First-principles data

r2SCAN run on Al2Ti in Cmmm, V_Al–V_Ti complex, axes labelled so that a is shorter than b (remark: not checked against measurements; a lower path may exist; uses lower magnetic states in which it wasn't relaxed) finished: pressure derivative of the migration enthalpy, ∂H_m/∂p, for hops along b = 2.9 Å3, Vineyard attempt frequency along b = 13 THz, modulus of the imaginary phonon frequency at the saddle-point configuration, jump along [010] = 3.2 THz